Computed values

With PBEsol0, we obtain for ordered Sn0.5Ge0.5S in Pmn21, #31 a calculated Eg (direct) of 2.198 eV. Calculations on a 2D sheet of SnHfSe2S2 (+0.8% in-plane uniaxial strain perpendicular to the shortest lattice vector) with hybrid DFT (HSE06) yield a calculated Eg (direct) of 1.082 eV. With HSE06@PBE, we obtain for LuGa2AlO6 in Cm (remark: doubtful: the pseudopotential, basis or grid may have caused an error) a calculated Eg (direct) of 5.076 eV. With HSE06@PBE, we obtain for a 2D sheet of germanium(II) sulfide (biaxial strain ε∥ = +0.75%) a calculated Eg (direct) of 2.700 eV.